Task: estimate the r²SCAN+rVV10 result for rhombohedral intermetallic Ta2V3Ru (R-3m, no. 166).
Answer: E_f -0.31 eV per atom